Computed values

formula; symmetry; system; method; remark; result
Ge-doped antipolar orthorhombic Pbca ZrO2 with 6.25% of the cation sites occupied by Ge; -; clamped to the polar phase's (111) plane at 0% biaxial strain, in its own lowest orientation, one quasi-random Zr30Ge2O64 cell; DFT (r2SCAN); not checked against measurements; energy relative to the polar Pca21 film 27.0 meV per formula unit
fully strained (unrelaxed in-plane) epitaxial Pt layer on Pd(111); -; -; r²SCAN+rVV10; "this method missed its lab check on wetting; the slab's magnetism may be an artefact"; "energy per atom to add monolayer 1 from the unstrained bulk metal (negative if it wets) -0.03 eV; change in surface energy from the first monolayer, against the bulk metal -0.07 J/m²; binding energy per atom of the first monolayer against free atoms (positive if bound) 6.14 eV"
zinc-blende GaSb; F-43m; Ta interstitial; DD-RSH-CAM; -; "distance from the Ta atom to its nearest neighbour, Ga (charge +2) 2.77 Å; distance from the Ta atom to its nearest neighbour, Ga (charge +1) 2.62 Å; distance from the Ta atom to its nearest neighbour, Ga (charge 0) 2.59 Å; distance from the Ta atom to its nearest neighbour, Ga (charge -1) 2.57 Å"
amorphous InGaZnO4; -; "O atom (bonded to 1 In, 2 Ga and 1 Zn; 3.55 Å from the defect) at interstitial H (charge -1; as H on metal; nearest metals Zn at 1.7 Å, Ga at 1.8 Å, Zn at 2.7 Å, Ga at 2.9 Å and Zn at 3.0 Å)"; DFT (r2SCAN); "not checked against measurements; a learned potential made the glass; usually not the lowest form at this charge; without the cell's charged background, about 0.2 eV higher per unit of positive charge; with the core hole its sign may differ"; "initial-state O 1s binding-energy shift (relative to its element's mean in the defect-free film) 0.44 eV; initial-state O 1s binding-energy shift (relative to the same atom without the defect) -0.01 eV"
an isolated pair of neutral Cs and Os atoms; -; lowest electronic state found, head-on collision, by centre-of-mass energy; scalar-relativistic PBE0; "not checked against measurements; lacks spin-orbit coupling, which matters here"; "distance of closest approach (at 1 eV) 2.116 Å; distance of closest approach (at 3 eV) 1.968 Å; distance of closest approach (at 10 eV) 1.764 Å; distance of closest approach (at 30 eV) 1.543 Å; distance of closest approach (at 100 eV) 1.270 Å"
tetragonal rutile SnO2; -; complex formed by a Sn vacancy and an O vacancy, charge -1, spin 1/2, about C1 symmetry, nucleus: Sn with 6 O at 1.97 to 2.10 Å, 5.04 Å from the atom with the most spin; DD-PBE0 on HSE06 geometries; the isotropic part lacks core polarization; "isotropic ¹¹⁹Sn hyperfine coupling a 11.9 MHz; axial ¹¹⁹Sn hyperfine coupling b (A∥ = a + 2b) -0.86 MHz"
gas-phase ion-pair formation e⁻ + iPr → C3H6⁺ + H⁻ + e⁻; -; parent molecule: isopropyl radical; B2GP-PLYP-D3(BJ)//ωB97X-D3(BJ); not checked against measurements; thermochemical threshold energy at 0 K 10.50 eV
gaseous SeOBr; -; name: bromooxoselenium; ωB97M-V//ωB97X-D3(BJ); -; "Se 4p share of the orbital emptied by vertical ionization 54 %; O 2p share of the orbital emptied by vertical ionization 33 %; Br 4p share of the orbital emptied by vertical ionization 12 %; root-mean-square radius of the orbital emptied by vertical ionization 1.7 Å"
W in place of one Ni atom 5.0 Å below the Ni/Si-terminated NiSi(010) surface; -; axes b < a < c; rev-vdW-DF2; this method missed its lab check on pure metals; substitution energy (W taken from solid W, Ni returned to ferromagnetic solid Ni) 2.19 eV
PtSi; Pnma; unsupported 0.9-nm-thick nanosheet with (010) faces, made, 5 atomic layers, 300 K, current along [100]; RPBE on rescaled r²SCAN geometries; not checked against measurements; "ballistic conductance per width 4.41 G₀/nm; ballistic conductance per cross-sectional area 0.374 ×10¹⁵ S/m²; ratio to the bulk's ballistic conductance per area 0.861; ratio to the bulk's conductivity (at the same constant relaxation time) 0.571"
gas-phase dissociative ionization e⁻ + Si(OMe)3(OPh) → Si(OMe)2(OPh)⁺ + OCH3 + 2 e⁻; -; -; r²SCAN-D4//ωB97X-D3(BJ); not checked against measurements; thermochemical threshold energy at 0 K 11.27 eV
the reaction Ni(tmeda)Cl2(g) + 8 SiH2Cl2(g) → NiSi2(s) + tmeda(g) + 6 SiHCl3(g) + 5 H2(g); -; tmeda: tetramethylethylenediamine; ωB97M(2) with measured sublimation enthalpies and rev-vdW-DF2's formation energy of the solid; the same calculation in ωB97M-V missed its lab check; reaction enthalpy at 298 K -1.78 eV
amorphous WO3 with 4.1 OH per nm² (a model of tungsten's native oxide); -; "reaction MoCl5 → MoCl4* + Cl* at a full inhibitor layer of (dimethylamino)trimethylsilane (bound by SiMe3(NMe2) + H* → SiC3H9* + C2H7N; 2.7 per nm²), less one molecule per cell,, 1.46 nm² cell, gas at 10 Pa"; transition-state theory on r²SCAN+rVV10; "not checked against measurements; from a constrained structure, not a true saddle; one patch of a glass that a learned potential made; the product can fall back, so it assumes a further step that takes 1 s; with estimated vibrations"; "log10 of the net rate per site in s⁻¹, ignoring competing reactions (250 °C) -4.3; log10 of the net rate per site in s⁻¹, ignoring competing reactions (400 °C) -6.4; log10 of the net rate per site in s⁻¹, ignoring competing reactions (550 °C) -7.6"
a stack of HfO2 on Ga-terminated GaAs(001); -; interface 1, the upper cation-terminated (001) face of GaAs against HfO2; DFT (r2SCAN); "one small model of the interface; the same calculation in HSE06 missed its lab check"; "valence band offset (VBM of GaAs less that of amorphous HfO2) 1.65 eV; conduction band offset (CBM of amorphous HfO2 less that of GaAs) 1.94 eV"
GaP; F-43m; substitutional Al solute on the Ga site at a coherent (111) twin boundary, a rotation twin, charge 0, relative to its site in the bulk; PBEsol on rescaled r²SCAN geometries (VASP); not checked against measurements; "site energy (1.2 Å from the fault's middle towards the anion face, in hexagonal stacking) 0.001 eV; site energy (2.0 Å from the fault's middle towards the cation face, in cubic stacking) -0.009 eV"
ordered Hf0.5Zr0.5O2; Pc; complex formed by a Si dopant on a Hf site and a F dopant on an O site, polar orthorhombic phase, Hf and Zr in alternate (001) planes, charge +1, on the O site with 2 Hf at 2.04 to 2.13 Å and 1 Zr at 2.17 Å, atom: Hf with 1 F at 2.07 Å and 6 O at 2.10 to 2.22 Å, 2.1 Å from the defect; r²SCAN ΔSCF; "such values missed their lab check, which had only other elements; the frozen core may make Hf's shifts 10 to 20% too large"; "core-level Hf 4f binding-energy shift (relative to the perfect crystal) 0.38 eV; initial-state part of the Hf 4f shift (relative to the perfect crystal) 0.32 eV; final-state (screening) part of the Hf 4f shift (relative to the perfect crystal) 0.06 eV"
Si(OH)3–OSiH3 + H3O⁺(aq) (Si–O acid hydrolysis, SiO2 cluster model); -; 2 further explicit waters, etchant at 1 mol/L, associative path; ωB97M-V/SMD//B3LYP-D4; "this method missed its lab check; probably too high, as the hydronium must stay beside the bond"; "Gibbs energy of the reactant complex relative to the separated reactants (25 °C) 24.9 kJ/mol; Gibbs energy of the first transition state relative to the separated reactants (Si-O forms and H transfer, 25 °C) 77.6 kJ/mol; Gibbs energy of the intermediate relative to the separated reactants (adduct, 25 °C) 72.1 kJ/mol; Gibbs energy of the second transition state relative to the separated reactants (Si-O breaks and H transfer, 25 °C) 79.6 kJ/mol; Gibbs energy of the product complex relative to the separated reactants (25 °C) 48.2 kJ/mol"
the gas-phase dissociative ionization e⁻ + SnFI2 → SnI2⁺ (rearranged) + F + 2 e⁻; -; -; r²SCAN-D4//ωB97X-D3(BJ); not checked against measurements; thermochemical threshold energy at 0 K 11.98 eV
gas-phase dissociation InMe(NEt2) → In(NEt2) + CH3; -; -; PBE0-D3(BJ)//ωB97X-D3(BJ); not checked against measurements; bond dissociation energy at 0 K 0.77 eV
theta-TaN; -; Hf dopant on a Ta site; DFT (r2SCAN); "a doubtful electronic state; not checked against measurements"; "relaxation volume 2.4 Å³; slope of the formation energy with tensile biaxial strain in the (001) plane -97 meV/%; slope of the formation energy with tensile strain under uniaxial stress along [100] -34 meV/%"
bare cobalt(0001); -; "reaction SiMe2(NMe2)2 → C6H17N2Si* + H* (by C-H scission; SiMe2(NMe2)2 = bis(dimethylamino)dimethylsilane), 0.84 nm² cell"; RPBE//r²SCAN+rVV10; not checked against measurements; reaction energy (from the separated reactants to the adsorbed products, with the surface annealed) 1.26 eV
reaction Ru(C2H5)Cp(CO)2* → Ru(cyclo[CCHCHCHCH])(C2H5)(CO)2* + H* on Ru(0001) precovered with 5.0 O per nm²; -; 1.59 nm² cell; harmonic transition-state theory on r²SCAN+rVV10//rev-vdW-DF2; "the same calculation in rev-vdW-DF2 missed its lab check on clean surfaces' barriers; may be too fast, as any rise to the separated fragments isn't counted"; "log10 of the forward rate constant in s⁻¹ (200 °C) 9.4; log10 of the forward rate constant in s⁻¹ (300 °C) 9.9; log10 of the forward rate constant in s⁻¹ (400 °C) 10.2; log10 of the reaction probability per collision from the gas (300 °C, if the layer doesn't block it) 0.0"
clean Ge(111)-2×2 with adatoms; -; "reaction PH3(g) → PH2* + H* (dissociative adsorption; PH2 goes to the Ge rest atom and H to the Ge adatom) at an adatom and the nearest rest atom (bare Ge and bare Ge), 1.66 nm² cell"; RPBE//r²SCAN+rVV10; r2SCAN+rVV10 missed its lab check on barriers; "activation barrier (from the adsorbed state) 0.32 eV; transition-state energy (relative to the separated reactants) 0.66 eV; reverse barrier 0.93 eV; overall barrier (largest rise from any state to a later one) 0.66 eV"
alpha-Al2O3; -; O vacancy, neutral, 1e20 defects/cm³; HSE06 (partly with r²SCAN force constants) + T-matrix and Boltzmann transport; "the same calculation in r2SCAN missed its lab check; a lower structure may have been missed; this charge state may not be the stable one"; "lattice thermal conductivity at 300 K (perpendicular to c) 33.1 W/(m K); lattice thermal conductivity at 300 K (along c) 34.6 W/(m K)"